Computed values

[vdW-DF-cx] LiSH in P4/nmm: net magnetization = 0.00 μB per atom
[DFT (r2SCAN)] MgZrSb in Pnma, (101) surface: WF = 3.89 eV
[r2SCAN+D4] germanium(II) telluride(0 1 0) in Cmc21, No. 36: ionization potential = 4.46 eV
[r2SCAN+rVV10] 2H-molybdenum(IV) selenide: largest eigenvalue of κ_lat (r2SCAN, phonon BTE, T = 300 K) = 49.07 W/m·K, gain in phonon thermal conductivity at 300 K on removing isotope scattering (r2SCAN with a dispersion correction) = 8.4 %
[Boltzmann equation in r2SCAN] half-Heusler RhSbTh, temperature: 300: r2SCAN BTE lattice thermal conductivity at 300 K, averaged over x, y and z = 3.80 W/m·K, minimum principal component of κ_ph(300 K) from the BTE at the r²SCAN level = 3.80 W/m·K, ratio of largest to smallest principal lattice thermal conductivity at 300 K from the phonon Boltzmann equation at the r²SCAN level = 1.00, r2SCAN Boltzmann-equation mean phonon linewidth relative to frequency at 300 K = 1.54 %, r2SCAN BTE coherent share of κ_lat at 300 K = 2.55 %
[ensemble Monte Carlo (on r2SCAN's valleys corrected by HSE06)] GaInSe3 in Cm, No. 8, bands: hse06, direction: fastest, kelvin: 300, field: 100, length: 50: electron ⟨v⟩ over the first 50 nm travelled at F = 100 kV/cm = 3.11 10⁷ cm/s, electron drift mobility in the field direction from Monte Carlo simulation = 660 cm2/V·s
[DFT (r2SCAN)] AsCu6Ge in Fm-3m, No. 225: G-modulus = 45 GPa, Young's modulus (Y) = 121 GPa
[hybrid DFT (HSE06)] Au3Bi2Ni2Sc5Sn3 in Imm2, No. 44: formation energy = -0.78 eV per atom
[hybrid DFT (HSE06)] Gd3NO3 in R3m, No. 160: theoretical energy gap = 3.96 eV
[r2SCAN+U] Cu6O8Pb in Fm-3m, No. 225: net magnetization = 0.00 μB per atom
[r2SCAN+rVV10] K2PrS4Sb(1 0 1) in P2/c, No. 13: E_surf = 0.40 J/m^2
[DFT (r2SCAN)] ZrTcGe in P4/nmm: net magnetization = 0.33 μB per atom
[r2SCAN+rVV10] Ca2Pr3As4Br in R-3m: formation energy = -1.78 eV per atom
[r2SCAN+rVV10] Ba6CoSc2Ta3O18 in R-3m, (10-14) surface, no spin: ionization potential = 3.90 eV
[at 0 K, r2SCAN] Ag2KS4Sb in I-42m, No. 121: largest component of the clamped Pockels tensor = 6.99 pm/V, maximum n³r (clamped) = 97.4 pm/V, clamped n³r/ε in the optimal direction (ε parallel to the applied field) = 10.03 pm/V
[DFT (r2SCAN)] NpNbO6 in R-3: bulk modulus = 34 GPa
[r2SCAN+D4] Ag5H4Pt2 in I4/mmm, No. 139: net magnetization = 0.00 μB per atom
[DFT (r2SCAN)] ZnO in P63mc: r2SCAN electronic dielectric constant = 4.44; vs expt.: ZnO (wurtzite, P63mc): electronic permittivity 3.75
[DFT (r2SCAN)] Nd6O26Sr21(0 0 1) in I4/mmm, No. 139: E_surf = 0.44 J/m^2
[DFT (PBEsol)] GaMoTc2 in Fm-3m, No. 225: formation energy = -0.09 eV per atom
[DFT (r2SCAN)] Li4ScZn12Al12 in I-43m: calculated density = 4.40 g/cm3, energy relative to competing phases = 12 meV atom⁻¹, atomisation energy per atom = 2.60 eV per atom, density of states at the Fermi energy = 0.28 per eV per atom
[DFT (PBEsol)] Ac2Al4Cd3Mg in C222, No. 21: net magnetization = 0.00 μB per atom
[r2SCAN+rVV10] AgGaGeSe4 in I-4, No. 82: G-modulus = 16 GPa, Young's modulus (Y) = 42 GPa
[hybrid DFT (HSE06)] Ni5O4S in P63/mmc, No. 194: theoretical energy gap = 2.85 eV